{"formula": "α-cristobalite SiO2(101) with 4.9 single silanols per nm²", "case": "etch step (*CH2)2(*O)SiF + H2O(g) → (*CH2)(*O)SiF(OH) + *CH3 (H2O breaking the Si-C back bond; CH2 in place of two of the site's O neighbours), 1.63 nm² cell", "xc": "r2SCAN+rVV10", "QTAIM charge of the reacting Si atom in the transition state [e]": 3.18, "QTAIM charge of the reacting C atom in the transition state [e]": -1.33, "QTAIM charge of the reacting O atom in the transition state [e]": -1.36, "QTAIM charge of the reacting H atom in the transition state [e]": 0.54}